We ran r²SCAN on the (103) facet of Li₂Ta₅Ru₃Ir₃Al₂Sn₃ (Imm2, no. 44) (remark: may be polar) and found that its surface energy σ is 2.2 J/m².

We ran r²SCAN on Ce₃Zr₉C₈N₄ (Pmm2, no. 25) and found that its fraction of the Wulff shape covered by the predominant {hkl} family is 59 % and its flatness of the equilibrium crystal shape is 2.24.

When Ba4SrH4(CN2)3 (Pba2) is calculated with r²SCAN, the B_0 is 50 GPa.

When CaC2-type barium peroxide is calculated with r2SCAN+rVV10, the B_0 is 82 GPa. Experiment gives it a bulk modulus of 105 GPa.

We ran r²SCAN on Ta4Mo3PtC6 (P-6m2) and found that its net spin moment is 0.0 μB per atom.

We ran r2SCAN+rVV10 on intermetallic Rh₃In₃Bi₄ (Im3̄m, no. 229) and found that its atomic volume is 23 Å³/atom.

When zinc-blende beryllium polonide is calculated with r2SCAN+rVV10, the theoretical density is 7.25 g/cm^3, the E_compound − E_competing phases is -105 meV atom⁻¹ and the atomization energy per atom is 3.28 eV per atom. When it is measured, the density is 7.3 g/cm³ (sphalerite).

We ran r²SCAN on NaCaScGeO₅ (Cmme, no. 67) and found that its shear modulus of elasticity is 53 GPa and its Young modulus is 136 GPa.

When the (0001) facet of Nb₄C₂SeCl₂ (R3m, no. 160) is calculated with r2SCAN+rVV10, the WF is 4.3 eV.

When the (111) facet of ScGe₂VSe₆ (Fdd2, no. 43) is calculated with PET-MAD, the ΔE_ads of undissociated H₂O (relaxed and computed with an ML potential) is -1.05 eV.

We ran r²SCAN on the (116) facet of manganese osmium silicide Mn₂Os₃Si (I4/mmm, no. 139) and found that its WF is 4.9 eV.

We ran the study of a defect (r2SCAN, against HSE06's band edges) on a Hᵢ center in silver copper iodide AgCu₃I₄ (Pnma, no. 62) and found that its defect formation energy E_f (E_F at midgap, most favorable chemical potentials) is 1.36 eV.